Calculated properties

amorphous InGaZnO$_4$ with a low mass density of 5.24 g cm⁻³, Ga atom (neighbours O at 1.82, 1.85 and 1.89 Å; nearest metal Zn at 3.16 Å; 1.84 Å from the defect) with the most spin in its sphere at an O vacancy (charge +1; the missing O was bonded to 2 In, 1 Ga and 1 Zn; nearest metals Ga at 1.8 Å, Zn at 2.3 Å, In at 2.4 Å, In at 3.1 Å and Ga at 3.7 Å); HSE06 on r²SCAN geometries (remark: a learned potential made the glass; this form is never the stable one in HSE06); net s spin on the atom (in its PAW sphere) 0.106 electrons; net p spin on the atom (in its PAW sphere) 0.098 electrons; net d spin on the atom (in its PAW sphere) 0.008 electrons
polar orthorhombic (Pca21) HfO$_2$ with Mg on 3.12% of the cation sites and compensating vacancies on 1.56% of the O sites, lattice-matched to the polar phase's (001) plane under -3% biaxial strain, own minimum-energy orientation, cation disorder from a single Hf$_{31}$MgO$_{63}$ SQS; r²SCAN+rVV10; volume per cation site 32.54 Å³; mean in-plane stress (positive if tensile) -5.7 GPa
Ta$_3$B$_4$ (space group Immm), r2SCAN-relaxed structure, a < b < c; GGA-PBEsol; product ρλ of resistivity and mean free path (constant mean free path, along a) 8.78 ×10⁻¹⁶ Ω m²; product ρλ of resistivity and mean free path (constant mean free path, along b) 10.7 ×10⁻¹⁶ Ω m²; product ρλ of resistivity and mean free path (constant mean free path, along c) 12.5 ×10⁻¹⁶ Ω m²; product ρλ of resistivity and mean free path (constant mean free path, from the conductivity's mean over directions) 10.5 ×10⁻¹⁶ Ω m²
P42/nmc tetragonal ZrO$_2$, Sr on 6.25% of cation sites, compensating O vacancies on 3.12% of O sites, lattice-matched to the polar phase's (001) plane under -2% biaxial strain, own minimum-energy orientation, cation disorder from a single Zr$_{30}$Sr$_2$O$_{62}$ SQS; r²SCAN+rVV10 (remark: not checked against measurements); mean optical permittivity 4.99
an adlayer of CH3 on Ru(10-11), 0.93 nm² cell; RPBE//rev-vdW-DF2; mean adsorption energy per adsorbate (negative if bound) (1.1 per nm²) -1.96 eV; mean adsorption energy per adsorbate (negative if bound) (3.2 per nm²) -1.92 eV; mean adsorption energy per adsorbate (negative if bound) (5.4 per nm²) -1.74 eV; mean adsorption energy per adsorbate (negative if bound) (7.6 per nm²) -1.57 eV; mean adsorption energy per adsorbate (negative if bound) (8.6 per nm²) -1.44 eV; mean adsorption energy per adsorbate (negative if bound) (9.7 per nm²) -1.38 eV
surface step Ir(CH$_2$CHCH$_2$)* + O* → Ir(CH$_2$CHCH)* + OH* on the (211) face of iridium; harmonic transition-state theory on r²SCAN+rVV10//rev-vdW-DF2 (remark: the same calculation in rev-vdW-DF2 missed its lab check on barriers); log10 of the forward rate constant in s⁻¹ (200 °C, per site at unit coverages) -1.4; log10 of the forward rate constant in s⁻¹ (300 °C, per site at unit coverages) 1.0; log10 of the forward rate constant in s⁻¹ (400 °C, per site at unit coverages) 2.8; log10 of the backward rate constant in s⁻¹ (300 °C, per site at unit coverages) 0.1
amorphous MoO3 with 4.1 OH per nm² (a model of molybdenum's native oxide), HfCl4 adsorbed on a full inhibitor layer of (dimethylamino)trimethylsilane (bound by SiMe3(NMe2) + H* → SiC3H9* + C2H7N; 2.7 per nm²), less one molecule per cell,, 1.46 nm² cell; transition-state theory on rev-vdW-DF2//r²SCAN+rVV10 (remark: not checked against measurements; one patch of a glass that a learned potential made; with estimated vibrations); Arrhenius activation energy of molecular desorption (250 °C) 0.92 eV; log10 of the rate constant of molecular desorption in s⁻¹ (150 °C) 6.1; log10 of the rate constant of molecular desorption in s⁻¹ (250 °C) 8.2; log10 of the rate constant of molecular desorption in s⁻¹ (350 °C) 9.6
OH-containing amorphous SiO$_2$ (OH/Si molar ratio 1/6, cell composition Si$_{36}$O$_{75}$H$_6$), one H2 molecule, diffusion bottleneck of a single cell, in an Si12O12 ring, centered 2.43 Å from the closest atom of the guest-free glass, closest contact d(H–O) = 2.40 Å; PBE0-D3(BJ) on r²SCAN+rVV10 geometries (remark: not checked against measurements; the glass is a bond-switching model); barrier to permeation (highest point of the easiest path through the glass, relative to the free gas) 0.04 eV; barrier to diffusion (highest point of the easiest path through the glass, relative to the lowest site) 0.20 eV
brookite TiO$_2$:Zr (5 Zr_Ti in 8 f.u.), one quasi-random structure, cell and atomic positions fully optimized; HSE06 on r²SCAN+rVV10 geometries (remark: the same calculation in r2SCAN+rVV10 missed its lab check; these methods wrongly put other TiO2 phases below rutile; the brookite cell's phonons weren't tested); energy relative to the rutile phase -43.7 meV per formula unit
freestanding anatase-phase (I41/amd) TiO$_2$ nanosheet with (001) faces and 6 cation layers, 2×2 periodicity, 3 × (oxygen exchanged for NH) on each of the two faces per 57 Å² cell; r²SCAN+rVV10 (remark: not checked against measurements; these methods wrongly put other TiO2 phases below rutile); energy relative to the bulk rutile (P42/mnm) phase and free NH3 and H2O at 0 K 600.4 meV per cation; energy of the crystal that it was cut from relative to the bulk rutile (P42/mnm) phase -4.3 meV per cation
sinoite (Si$_2$ON$_2$), Ta interstitial; r²SCAN with HSE06 band edges (remark: a lower state may be missing; a further charge may be stable); lowest stable charge -3 e
gas-phase EI fragmentation pathway TiF(OH) + e⁻ → Ti(OH) + F⁺ + 2e⁻; CCSD(T)//ωB97X-D3(BJ) (remark: not checked against measurements; a ground state's spin is unsure); thermochemical threshold energy at 0 K 24.11 eV
bare TiN(100), reaction [C2H5O]* + MoO2Cl2 → Cl* + [C2H5O]MoO2Cl at a full inhibitor layer of ethanol (bound by EtOH → C2H5O* + ½ H2; 6.7 per nm²), 1.78 nm² cell, gas at 10 Pa; transition-state theory on r²SCAN+rVV10 (remark: not checked against measurements; its electronic state is in doubt; the adsorbed precursor is ionized, so this holds only at about one per cell; with estimated vibrations); log10 of the net rate per site in s⁻¹, ignoring competing reactions (250 °C) -9.5; log10 of the net rate per site in s⁻¹, ignoring competing reactions (400 °C) -7.9; log10 of the net rate per site in s⁻¹, ignoring competing reactions (550 °C) -6.8
gas-phase formation of NbCl$_4$I and HCl from NbCl$_5$ and HI by protonolysis; ωB97X-D3(BJ); reaction entropy at 298 K and 1 bar 7.2 J/(mol K); zero-point contribution to the reaction enthalpy 1.8 kJ/mol
gas-phase reaction CH3C(O)CHCO → CH3C(CH)O + CO; rev-vdW-DF2//PBE0-D3(BJ) (remark: not checked against measurements; a ground state's spin is unsure); reaction enthalpy at 298 K 346.1 kJ/mol
Si3N4 (space group P63/m), β-Si3N4-type structure, in tension along [0001], other stresses relaxed; GGA-PBEsol; true tensile stress (at 1% tensile strain) 4.75 GPa; true tensile stress (at 2.5% tensile strain) 11.5 GPa; true tensile stress (at 5% tensile strain) 21.4 GPa; true tensile stress (at 7.5% tensile strain) 30.0 GPa; true tensile stress (at 10% tensile strain) 37.1 GPa; true tensile stress (at 12.5% tensile strain) 42.8 GPa
clean Ru(0001) vs. methylated amorphous SiO$_2$ as a proxy for SiOCH, with Si-CH$_3$ and OH densities of 2.8 and 1.4 nm⁻², initial uptake of dicarbonyl(cyclopentadienyl)cobalt after the inhibitor aniline (100 Pa; a layer with a one-molecule gap in each cell wherever it stays), under 10 Pa of precursor; transition-state theory on r²SCAN+rVV10 (no better than guessing on published processes) (remark: this method missed its lab check on sticking probabilities; first steps on ideal surfaces, not a film's selectivity; one patch of a glass that a learned potential made; the slab may have a lower form; this approach missed its lab check on selectivity; uptake on Ru(0001) may be too high; uptake on SiOCH is rough); log10 of the uptake rate on Ru(0001) over that on SiOCH (150 °C) 19.4; log10 of the uptake rate on Ru(0001) over that on SiOCH (250 °C) 15.9; log10 of the uptake rate on Ru(0001) over that on SiOCH (350 °C) 13.9
wurtzite AlN with Be on 4.17% of the cation sites and Sn on 4.17% of the cation sites, stress-free, one quasi-random Al44Be2Sn2N48 cell; r²SCAN; static permittivity perpendicular to c (at fixed strain) 8.14; static permittivity along c (at fixed strain) 9.55
bare Rh(111), C atom (bonded to 2 H and 2 C; C-C 1.52 Å) of intact adsorbed BuSH, coverage 1.01 per nm²; r²SCAN+rVV10 (remark: at best metastable, as a reacted form is lower); bond length C-H 1.10 Å; height above the adsorbate-free surface's top heavy atom 3.3 Å
gas-phase dissociative electron attachment e⁻ + Si(nPr)F2 → Si(nPr)F⁻ + F; CCSD(T)//ωB97X-D3(BJ) (remark: not checked against measurements); thermochemical threshold energy at 0 K 4.71 eV
gaseous ZrF4(NCMe), name: (acetonitrile)tetrafluorozirconium; ωB97M-V without VV10//ωB97X-D3(BJ); dipole moment 8.75 D
second transition state in the aqueous cleavage of the Ge-O bond of Ge(GeH3)3-OH (a cluster model of germanium) by H3PO4, 3 further explicit waters, etchant at 1 mol/L, associative path; at this point: Ge-O breaks; B3LYP-D4/C-PCM; Ge-O distance (bond to the leaving group) 4.177 Å; magnitude of the imaginary frequency 35 cm-1
reaction 2 CoSi(s) + Si2H6(g) → 2 CoSi2(s) + 3 H2(g); RPBE//rev-vdW-DF2 (remark: not checked against measurements); electronic reaction energy -0.42 eV; reaction free energy with each gas at 1 bar (200 °C) -1.42 eV; reaction free energy with each gas at 1 bar (300 °C) -1.60 eV; reaction free energy with each gas at 1 bar (400 °C) -1.79 eV
gaseous CH2FO, name: fluoromethoxy radical; ωB97M-V//ωB97X-D3(BJ); O 2p share of the orbital emptied by vertical ionization 84 %; F 2p share of the orbital emptied by vertical ionization 9 %; H 1s share of the orbital emptied by vertical ionization 4 %; root-mean-square radius of the orbital emptied by vertical ionization 1.1 Å